DFT results

formula	symmetry	system	functional	remark	result
a-HfO₂ with a surface OH coverage of 6.7 per nm²	-	reaction O-H* + SiMe3(NEt2) → O-SiMe3* + HNEt2 (SiMe3(NEt2) = (diethylamino)trimethylsilane), lateral cell area: 1.19 nm²	optB88-vdW//r2SCAN+rVV10	not checked against measurements; one patch of a glass that a learned potential made	reaction energy from the separated reactants to the adsorbed products -1.49 eV; reaction energy to the fully separated products, referenced to the separated reactants -0.76 eV; overall reaction energy, separated reactants to separated products (annealed surface) -0.85 eV; desorption energy of the gaseous by-product 0.73 eV
the gas-phase reaction GaMe2(vinyl) → GaMe2 + vinyl	-	-	a collision-limit estimate on r2SCAN-D4//PBE0-D3(BJ)	not checked against measurements	upper-limit estimate of log10(k∞ / s⁻¹) at T = 200 °C -17.4; upper-limit estimate of log10(k∞ / s⁻¹) at T = 300 °C -11.1; upper-limit estimate of log10(k∞ / s⁻¹) at T = 400 °C -6.6
pristine Cu(111)	-	ordered monolayer of the alkyne C14H26 (R-C≡CH → RCC* + ½ H2, R = dodecyl), Γ = 5.21 molecules nm⁻², 2/cell	rev-vdW-DF2	this kind of calculation missed its lab check; such changes were mostly too negative	ΔWF upon coating -1.94 eV
clean Si(001)-2×1 with a single Sn atom at the nearest non-bonded equivalent surface site	-	reaction BH3(g) → BH2* + H* (dissociative adsorption) at the two atoms of one dimer (bare Si and bare Si), 2.36 nm² slab cell	rev-vdW-DF2//r2SCAN+rVV10	r2SCAN+rVV10 missed its lab check on barriers	Ea from the adsorbed state 0.09 eV; transition-state energy relative to the separated reactants -1.85 eV; activation energy of the reverse reaction 0.03 eV
a-InGaZnO₄ at a surface coverage of 6.9 OH/nm²	-	reaction O-H* + AlMe2(OiPr) → O-AlMe(OiPr)* + CH4 (first ligand exchange), periodic cell with a 1.16 nm² cross section	RPBE//r2SCAN+rVV10	r2SCAN+rVV10 missed its lab check on barriers; one patch of a glass that a learned potential made; the saddle covers only part of the step	activation energy Ea measured from the adsorbed state 0.73 eV; transition-state energy relative to the separated reactants -0.51 eV; ΔE‡_rev (adsorbed products → TS) 1.85 eV
the reaction Sc(CH3CH(CH2)CH3)Br2* → ScBr2* + CH3CH(CH2)CH3* on Al/Sc-terminated Al3Sc(111)	-	-	rev-vdW-DF2	this method missed its lab check	activation energy (Ea) relative to the adsorbed reactant state 0.36 eV
monoclinic (P21/c) ZrO2 with Gd on 6.25% of the cation sites and Ta on 6.25% of the cation sites	-	stress-free, one quasi-random Zr28Gd2Ta2O64 cell	LDA	not checked against measurements	total energy relative to the ferroelectric orthorhombic phase (Pca21) -31.4 meV per formula unit
amorphous oxide with a metal composition of In:Ga:Zn = 3:1:2	-	In atom (bonded to 4 O; 3.06 Å from the defect) at interstitial H (charge -1; as a hydroxyl; nearest metals In at 2.6 Å, In at 2.7 Å, In at 3.0 Å, In at 3.0 Å and In at 3.1 Å)	r2SCAN	such values missed their lab check, which had only other elements; a learned potential made the glass; the structure isn't a minimum in HSE06; it may ionize in a larger cell; metals trap two of the electrons, and in HSE06 such forms are almost never as stable as charge +1; includes a lasting rearrangement of the glass	¹¹⁵In NQCC (C_Q) -470 MHz; asymmetry ηQ of the quadrupole coupling tensor 0.35
an O vacancy near the interface of amorphous Al2O3 on bixbyite In2O3(001)	-	2.5 Å into the bixbyite In2O3 from interface 2, total charge +1, reaction: H in the O vacancy → the vacancy + H on a nearby anion	r2SCAN + transition-state theory with a kT/h prefactor	one path at one site in one model; the products have a lower arrangement; not checked against measurements	log10(k_rev/s⁻¹) with zero-point energy correction at 125 °C 6.9; log10(k_rev/s⁻¹) with zero-point energy correction at 400 °C 9.6
amorphous oxide of In and Ga in the atomic ratio 3:1	-	O atom (bonded to 3 In and 1 Ga; 2.80 Å from the defect) at interstitial H (charge -1; as H on metal; nearest metals Ga at 1.5 Å, In at 2.3 Å, In at 2.5 Å, In at 3.3 Å and Ga at 3.4 Å)	HSE06 on r2SCAN geometries	such values missed their lab check; a learned potential made the glass; usually not the lowest form at this charge; includes a lasting rearrangement of the glass; the sign means little, as η is near 1	¹⁷O quadrupolar coupling constant C_Q 2.73 MHz
the reaction CH3C(CH)CHC(CH3)CH2O* → CH3C(C)CHC(CH3)CH2O* + H* on Ru(10-11)	-	-	optB88-vdW//rev-vdW-DF2	the same calculation in rev-vdW-DF2 missed its lab check	activation energy (Ea) relative to the adsorbed reactant state 0.41 eV
the reaction Rh(acac)(CO)2* → Rh(CO)2* + acac* on Rh(111)	-	acac: acetylacetonate	harmonic transition-state theory on r2SCAN+rVV10//rev-vdW-DF2	the same calculation in rev-vdW-DF2 missed its lab check on barriers; the barrier may be too low, as DFT didn't follow the whole path; DFT didn't follow the whole path; the slab's lower magnetic state isn't used	log10 of the forward rate coefficient in s⁻¹ at 200 °C 3.4; log10 of the forward rate coefficient in s⁻¹ at 300 °C 5.2; log10 of the forward rate coefficient in s⁻¹ at 400 °C 6.4; common logarithm of the rate constant of the back reaction in s⁻¹ per site, at 300 °C and unit coverages 6.7; log10 γ at 300 °C, γ = reaction probability per gas-surface collision 0.0
sp²-bonded amorphous phase of BN	-	reaction B-N + H2 → B-H + H-N of one molecule with one B-N bond, TS for attack on B at one typical site: 1.46 Å bond, B with 3 N neighbors, leaving N with 3 B neighbors, angles to the bond 119° and 129°	r2SCAN+rVV10	the glass is a bond-switching model; the attacked bond doesn't fully break	imaginary frequency ν‡ with the rest of the glass network frozen 1423 cm-1; B–N distance (attacked atom to leaving atom) 1.60 Å; distance between the attacked B and the attacking H of the molecule 1.42 Å; r(attacking H···transferred H) 1.07 Å; internuclear distance r from the migrating H to the leaving-group N 1.28 Å
BaAu	Pnma, #62	crystal structure from r²SCAN, cell edges b, c, a in order of increasing length	r2SCAN with spin–orbit coupling	-	⟨vF⟩ 3.78 ×10⁵ m/s
gaseous bis(1-dimethylamino-2-methyl-2-propoxo)tin (Sn(dmamp)2)	-	Sn atom (bonded to 2 O and 2 N), isolated molecule	PBEsol ΔSCF on r2SCAN+rVV10 geometries	its calibration, in a metal, may not carry over	Sn 3d5/2 binding energy (referenced to the vacuum level, calibrated to one measured line) 490.55 eV
AlAs	F4̄3m, #216	coherent twin boundary on (111), rotation twin, 3% tensile strain normal to the plane, including the work done against that constant stress	r2SCAN	-	normal displacement across the fault (positive for expansion) 0.008 Å; electron potential energy discontinuity at the fault, positive if higher on the cation-face side 0.017 eV